Simulation summary

HgS (space group P63/m), electrons; HSE06+SOC; Seebeck coefficient at 600 K (doping 1e+18 per cm³) -327 μV/K; Seebeck coefficient at 600 K (doping 1e+19 per cm³) -150 μV/K; Seebeck coefficient at 600 K (doping 1e+20 per cm³) -48 μV/K
NaYP2O7 (space group P21); r2SCAN meta-GGA; mean phonon frequency (Na) 162 cm-1; mean phonon frequency (Y) 187 cm-1; mean phonon frequency (P) 647 cm-1; mean phonon frequency (O) 507 cm-1